Simulation summary

A15 AlV3, Al-site Nb, 12.5% Nb substitution / r2SCAN+SOC / density of states within about 0.4 eV of the Fermi level: 1.290 states/eV per atom
CuTi5 [Cmmm, orthorhombic], Cu-site Li, 1/6 substitution / hybrid DFT (HSE06) / density of states within about 0.4 eV of the Fermi level: 0.951 states/eV per atom